Computed values

When AgNiAsBr [R3m, rhombohedral] is calculated with PET-OMat-S (machine-learned potential), the E_form is -0.09 eV atom⁻¹. When Fe4S3F5 [Cmcm] is calculated with PBEsol (remark: not the ground state), the E_form is -1.14 eV atom⁻¹. We ran PET-MAD-S 1.6 (machine-learned potential) on In2Ga2P3As [Pmm2] and found that its E_form is -0.41 eV atom⁻¹. We ran LDA on hexagonal trisodium bismuthide [P63/mmc, hexagonal] and found that its E_form is -0.43 eV atom⁻¹. As measured, it has a formation enthalpy of -190.5 kJ/mol. We ran PBEsol on Li2SrTa2S7 [I4/mmm, tetragonal] (remark: doubtful: it includes the strain energy of another functional's geometry) and found that its E_form is -1.15 eV atom⁻¹. When CdScS2Cl [P2/m, monoclinic] is calculated with LDA, the E_form is -1.23 eV atom⁻¹. When ordered Mo0.5W0.5S2 [P-6m2, hexagonal] is calculated with MACE-MPA-0+D3(BJ) (machine-learned potential), the E_form is -0.97 eV atom⁻¹. When ordered Ta0.5Nb0.5C [P3m1, trigonal] is calculated with PBE, the E_form is -0.64 eV atom⁻¹. When ordered In0.5Al0.5P0.5As0.5 [Pm, monoclinic] is calculated with LDA, the E_form is -0.35 eV atom⁻¹. We ran PBE on TiNi2Al [Fm-3m, cubic] and found that its E_form is -0.62 eV atom⁻¹. When Ir3CuAl12 [Pmm2, orthorhombic] is calculated with LDA (remark: doubtful: it includes the strain energy of another functional's geometry), the E_form is -0.48 eV atom⁻¹. We ran AM05 on GaAlSb2 [Pmc21] (remark: doubtful: it includes the strain energy of another functional's geometry) and found that its E_form is -0.12 eV atom⁻¹. When YOBiS2 [P4/nmm, tetragonal] is calculated with MACE-MPA-0+D3(BJ) (machine-learned potential), the E_form is -1.89 eV atom⁻¹. We ran PBE on ordered Sn0.375Si0.625 [C2/c, monoclinic] and found that its E_form is 0.10 eV atom⁻¹. When MnFe2NiB2 [Fmm2] is calculated with PBEsol, the E_form is -0.35 eV atom⁻¹. When InB3N2As2 [Pmm2, orthorhombic] is calculated with LDA, the E_form is 0.27 eV atom⁻¹. When Pb2ZrHfO6 [Pm] is calculated with MACE-MPA-0+D3(BJ) (machine-learned potential), the E_form is -2.71 eV atom⁻¹. We ran PBEsol on VNbCN [P-6m2, hexagonal] and found that its E_form is -0.77 eV atom⁻¹. We ran PBE on ordered Sn0.5Si1.5GeC [Cmm2, orthorhombic] and found that its E_form is 0.38 eV atom⁻¹. When BaYMn2O5 [P4/mmm, tetragonal] is calculated with PBEsol (remark: not the ground state), the E_form is -2.50 eV atom⁻¹. When Sr2MgWO6 [P4/mcc] is calculated with PW91 (remark: doubtful: it includes the strain energy of another functional's geometry), the E_form is -2.71 eV atom⁻¹. We ran PBEsol on MgTaNbO6 [P42nm, tetragonal] and found that its E_form is -2.89 eV atom⁻¹. When ordered Sn0.5Ge0.25Si0.25O2 [Pmmm, orthorhombic] is calculated with vdW-DF-C09 (remark: doubtful: it includes the strain energy of another functional's geometry), the E_form is -1.84 eV atom⁻¹. We ran LDA on PbSnS2 [P-1] and found that its E_form is -0.56 eV atom⁻¹.